## Mg2TiGeO6 (R3)
PBE results
remark: doubtful: it includes the strain energy of another functional's geometry
energy of mixing from MgGeO3 and MgTiO3 in the R32 structure: 3.581 meV/atom